Simulation summary

Task: estimate the transition-state theory with Eckart tunneling on r2SCAN-D4//ωB97X-D3(BJ) result for the gas-phase oxidative addition RhCl(PF3)2 + Si2H6 → Rh(SiH3)2Cl(PF3)2 (remark: the same calculation in ωB97M-V missed its lab check on rates; in ωB97M-V at 300 °C it's limited by collisions, so only an upper bound; overstated, as the saddle lies below the reactants; may be far slower at low pressure).
Answer: log10(k_∞/cm³ molecule⁻¹ s⁻¹) at 100 °C -9.5, log10(k_∞/cm³ molecule⁻¹ s⁻¹) at 200 °C -9.5, log10(k_∞/cm³ molecule⁻¹ s⁻¹) at 300 °C -9.4 and log10(k_∞/cm³ molecule⁻¹ s⁻¹) at 400 °C -9.4

Q: What does transition-state theory with Eckart tunneling on PBE0-D3(BJ)//ωB97X-D3(BJ) give for the gas-phase reaction H2O + cyclo[NHSiH2NHSiH2] → NH2SiH2NHSiH2OH (second reactant: a molecular model of a silazane ring of two Si; surface modeled: silicon nitride) (remark: not checked against measurements; a structure keeps a stray imaginary mode)?
A: The log10(k_∞/cm³ molecule⁻¹ s⁻¹) at 100 °C is -20.4, the log10(k_∞/cm³ molecule⁻¹ s⁻¹) at 200 °C is -19.0, the log10(k_∞/cm³ molecule⁻¹ s⁻¹) at 300 °C is -18.0 and the log10(k_∞/cm³ molecule⁻¹ s⁻¹) at 400 °C is -17.3.